Computed values

formula  space group  method  remark  result
Ag₂Al₃  #2  r²SCAN  -  real relative permittivity (n² − k²) at 633 nm -26; imaginary part of the relative permittivity at 633 nm 20
Sc₂Rh₅B₂P  #127  r²SCAN  -  mean imaginary part of the interband dielectric function from 800 to 2500 nm 26
Ti₅Si  #189  r²SCAN  -  cell volume per atom 16.1 Å^3/atom
Sr₂RhAg  #11  r²SCAN  -  reflectance at 450 nm 48 %; reflectance at 550 nm 49 %; reflectance at 633 nm 50 %; reflectance at 650 nm 51 %
Ti₂IrPdCu₂In₂  #115  r²SCAN  -  Ti 3d partial density of states at the Fermi level per eV per Ti atom 1.33; Ir 5d partial density of states at the Fermi level per eV per Ir atom 0.43; Pd 4d partial density of states at the Fermi level per eV per Pd atom 0.12; Cu 3d partial density of states at the Fermi level per eV per Cu atom 0.21; In 5s partial density of states at the Fermi level per eV per In atom 0.021; In 5p partial density of states at the Fermi level per eV per In atom 0.29
PtRh5Te8  F-43m  r²SCAN  -  elastic stiffness C11 122 GPa; elastic stiffness C12 92.9 GPa; elastic stiffness C44 30.4 GPa
HfZrCuZn  #99  r²SCAN  -  density of states at the Fermi level with spin-orbit coupling 0.72 per eV per atom; cohesive energy with SOC 4.43 eV per atom
Ca₂Al₃Si₃O₁₃  #11  r²SCAN  -  m_e* 2.70 m0
Cs₂NaSmCl₆  #225  r2SCAN+rVV10  4f levels left out  pressure derivative of the band gap -10.3 meV/GPa; calculated band gap volume deformation potential 0.25 eV; calculated volume deformation potential of the minimum direct band gap 0.25 eV; B 24.0 GPa
Mg6AlBi  Amm2  r²SCAN  -  shear elastic modulus 15.8 GPa; modulus of elasticity in tension 42.2 GPa; Poisson's coefficient ν 0.34; ρ 3.50 g/cc; B 43.8 GPa; Ranganathan–Ostoja-Starzewski anisotropy index 0.42
LaNiO₂(O₂)  #2  r2SCAN+U  -  closest O–O contact distance 1.45 Å; Ni–O nearest-neighbor distance 1.80 Å; La–O nearest-neighbor distance 2.47 Å
Sr₂Cu(OH)₆  #14  HSE  -  calculated smallest direct gap 4.42 eV